{"formula": "Sc3TlB", "sg": "R-3m, No. 166", "case": "Se at the B position (Se_B), 1 in 7", "xc": "SOGGA", "density of states within about 0.4 eV of the Fermi energy [states/eV per atom]": 0.812}
{"formula": "CoPdNi2", "sg": "I-4m2, No. 119", "xc": "optPBE-vdW", "density of states within about 0.4 eV of the Fermi energy [states/eV per atom]": 1.359, "spin polarization ratio near the Fermi energy [%]": -63.65, "maximum spin magnetic moment on a single atom [μ_B]": 1.778}
{"formula": "marcasite-type RuN2", "xc": "HSEsol", "density of states within about 0.4 eV of the Fermi energy [states/eV per atom]": 0.246}
{"formula": "Ti3FePd12", "sg": "P-6m2, No. 187", "case": "neutral Fe antisite on the Ti site (Fe_Ti) (site 2 of 2), 48-atom cell", "xc": "r²SCAN+rVV10", "density of states within about 0.4 eV of the Fermi energy [states/eV per atom]": 0.489, "spin polarization ratio near the Fermi energy [%]": -8.54, "net spin magnetic moment per cell [μ_B]": 18.36, "maximum spin magnetic moment on a single atom [μ_B]": 3.680}
{"formula": "BaSn4Sb2", "sg": "R-3m", "case": "neutral Sn vacancy (4-fold site), 28-atom cell, from the pure elements", "xc": "MS0", "remark": "doubtful: it includes the strain energy of another functional's geometry", "formation energy E_f [eV]": -0.2}
{"formula": "ScRuAl5", "sg": "P4/mmm, No. 123", "case": "Co at the Ru position (Co_Ru), 1 in 4", "xc": "r2SCAN", "density of states within about 0.4 eV of the Fermi energy [states/eV per atom]": 0.340}
{"formula": "CaIr2Si", "sg": "I4_1/amd, No. 141", "case": "Pb at the Si position (Pb_Si), 1 in 8", "xc": "r2SCAN", "density of states within about 0.4 eV of the Fermi energy [states/eV per atom]": 0.431}
{"formula": "Ti2TaRu6Al3", "sg": "P-3m1, No. 164", "case": "neutral Ti vacancy (V_Ti), 36-atom cell", "xc": "r²SCAN+D3(BJ)", "density of states within about 0.4 eV of the Fermi energy [states/eV per atom]": 0.629}